amorphous SiO2 surface with 4.1 OH groups per nm², band of the Si-O stretch of OH bonded to Si (mixed with the bend of OH bonded to Si; motion of the slab's own bonds; the higher in wavenumber of 2 such; one mode per cell) at the reacting site before the step O-H* + O-SiH3* → (O)2SiH2* + H2 (earlier: SiH3(NiPr2) binds at O-H and loses NiPr2 as HNiPr2), cell covering 1.5 square nanometres
functional: r2SCAN+rVV10
remark: not checked against measurements; one small patch, and a learned potential made the glass
infrared intensity (per cell, field normal to the surface): 1.7 km/mol